Simulation summary

compound	case	functional	remark	Maxwellian electron-impact ionization rate coefficient at T_e = 2 eV [m³/s]	Maxwellian electron-impact ionization rate coefficient at T_e = 3 eV [m³/s]	Maxwellian electron-impact ionization rate coefficient at T_e = 5 eV [m³/s]	Maxwellian electron-impact ionization rate coefficient at T_e = 10 eV [m³/s]
gaseous Mo(CO)(PF3)	name: carbonyl(trifluorophosphine)molybdenum	binary-encounter-Bethe (BEB) theory on G0W0 levels//ωB97X-D3(BJ)	not checked against measurements; a ground state's spin is unsure	1.2e-15	6.3e-15	2.9e-14	1.2e-13
gaseous Nb(NMe2)	name: (dimethylamido)niobium	binary-encounter-Bethe (BEB) theory on G0W0 levels//ωB97X-D3(BJ)	not checked against measurements	2.9e-15	1.2e-14	4.7e-14	1.6e-13
gaseous ZrF3Cl	name: chlorotrifluorozirconium	binary-encounter-Bethe (BEB) theory on G0W0 levels//ωB97X-D3(BJ)	not checked against measurements	7.3e-17	9.3e-16	8.4e-15	5.5e-14
gaseous YCl2(OtBu)	name: (tert-butoxo)dichloroyttrium	binary-encounter-Bethe (BEB) theory on G0W0 levels//ωB97X-D3(BJ)	not checked against measurements	4.9e-16	4.6e-15	3.2e-14	1.7e-13